tetragonal Ta2MoZn (space group P4/mmm, no. 123), neutral Zn antisite on the Ta site (Zn_Ta), pure-element reservoirs, 32-atom supercell; DFT (PBEsol); formation enthalpy 1.00 eV